[r²SCAN] niobium gallium carbide MAX phase (No. 194): density of states within about 0.2 eV of the Fermi level = 0.420 states/eV per atom
[GGA-PBEsol] intermetallic Co4PdNi (No. 38): density of states within about 0.2 eV of the Fermi level = 0.893 states/eV per atom, spin polarisation near the Fermi level = -67.23 %, largest spin moment on one atom = 1.719 μB
[r²SCAN+rVV10] iron disilicide (No. 12): density of states within about 0.2 eV of the Fermi level = 0.300 states/eV per atom, energy relative to the Cmce structure = 131.0 meV/atom
[HSE] Y2AuPt3 (P4mm), on the lattice of Y2AuAg3 (remark: doubtful): density of states within about 0.2 eV of the Fermi level = 0.369 states/eV per atom
[r²SCAN] Ca2Pd3AgGa4 (P-4m2), +0.5% biaxial strain in the (001) plane: density of states within about 0.2 eV of the Fermi level = 0.514 states/eV per atom, mean in-plane stress, positive in tension = 0.227 GPa
[DFT-LDA] intermetallic CaCu2In (No. 166): density of states within about 0.2 eV of the Fermi level = 0.390 states/eV per atom, mean Fermi velocity = 7.737 10⁵ m/s, shear modulus (Hill average) = 27.52 GPa, Young's modulus (Hill average) = 69.89 GPa, elastic constant C11 = 150.4 GPa, elastic constant C12 = 76.35 GPa
[GGA-PBEsol] intermetallic ZrNi6Zn (No. 187), constrained to the TiNi6Zn lattice: density of states within about 0.2 eV of the Fermi level = 1.089 states/eV per atom
[BEEF-vdW] intermetallic HgCu5 (No. 123): density of states within about 0.2 eV of the Fermi level = 0.311 states/eV per atom, energy relative to the P-62m structure = -7.70 meV/atom
[r²SCAN] W3N (P6322), at 12 GPa: density of states within about 0.2 eV of the Fermi level = 0.472 states/eV per atom
[r²SCAN+rVV10] lanthanum rhodium indium silicide (La2RhIn4Si2) (No. 139): density of states within about 0.2 eV of the Fermi level = 0.418 states/eV per atom
[r²SCAN] calcium nickel silicide (CaNiSi3) (No. 65): density of states within about 0.2 eV of the Fermi level = 0.297 states/eV per atom
[revTPSS] MgY2Ni4Si3 (P-4m2): density of states within about 0.2 eV of the Fermi level = 0.658 states/eV per atom